When the AgAuCuSn (0 1 0) surface (P2<sub>1</sub>/m, No. 11) (9.0 Å thick film) is calculated with hybrid DFT (HSE06), the electronic density of states near the Fermi level (within about 0.2 eV) is 0.265 states/eV per atom.

When a 2D sheet of ordered Hf<sub>0.6</sub>Ti<sub>0.4</sub>Se<sub>1.6</sub>Te<sub>0.4</sub> (Cm, No. 8) (1-layer slab) is calculated with r2SCAN+D3(BJ), the electronic density of states near the Fermi level (within about 0.2 eV) is 0.227 states/eV per atom.

We ran DFT (PBEsol) on the Au<sub>2</sub>Ag<sub>7</sub>Ga<sub>2</sub> (1 1 0) surface (C2/m, No. 12) (4.6 Å thick film) and found that its electronic density of states near the Fermi level (within about 0.2 eV) is 0.351 states/eV per atom.

We ran DFT (PBEsol) on the Au<sub>3</sub>Ag<sub>5</sub> (1 0 0) surface (I-4m2, No. 119) (4.1 Å thick film) and found that its electronic density of states near the Fermi level (within about 0.2 eV) is 0.325 states/eV per atom.